Simulation summary

In4Pt [P4/nbm]; PET-OMat-S (machine-learned potential); Voigt–Reuss–Hill shear modulus: 11.08 GPa; Hill Young's modulus EH: 31.07 GPa; single-crystal elastic constant C11: 79.17 GPa; single-crystal elastic constant C12: 39.56 GPa; single-crystal elastic constant C13: 42.36 GPa; single-crystal elastic constant C33: 67.22 GPa
Cu4PtLa [F-43m]; optB88-vdW; DOS within ~0.4 eV of EF: 0.448 states/eV per atom
SnCuPdSc [F-43m], neutral Pd antisite on the Cu site (Pd_Cu), pure-element reservoirs, 32-atom supercell; GGA-PBEsol; ΔEf: -0.92 eV
AlNiScN(100) surface [P4/nmm], 9.9 Å thick layer; MS-B86bl; electron work function: 3.46 eV
AlAgYLa [F-43m]; HSE; DOS within ~0.2 eV of EF: 0.659 states/eV per atom; ⟨vF⟩: 2.999 10⁵ m/s
La2NiCuGe4 [C2], Pb substituting for Ge (site 2 of 4), 1 in 16; r²SCAN; substitutional energy: 0.93 eV
Ca3SiO [Imma], Cr substituting for Ca (10-fold site), 4.17% Cr; HSE; computed ε(lowest unoccupied) − ε(highest occupied): 0.191 eV; total magnetic moment per cell: 4 μB; maximum site-projected spin moment: 3.381 μB
Pt4SrBaGeSb3 [I212121]; SevenNet-l3i5 (machine-learned potential); formation enthalpy: -0.79 eV atom⁻¹
MgSc4Ag [P4/mmm]; r2SCAN-L (remark: doubtful: it includes the strain energy of another functional's geometry); formation enthalpy: -0.06 eV atom⁻¹
Au2Nb [P6/mmm]; r2SCAN+rVV10; DOS within ~0.4 eV of EF: 0.336 states/eV per atom
CdScAl2 [I4/mmm]; r2SCAN-L; DOS within ~0.4 eV of EF: 0.538 states/eV per atom
Y5Ir3 [P63/mcm], Ta substituting for Y (14-fold site), 1 in 20; r²SCAN; a: 8.272 angstrom; unit-cell edge length c: 6.233 angstrom; average of the 14 shortest interatomic distances from the doping site: 3.098 angstrom; ΔV_atom/V_atom: -1.240 %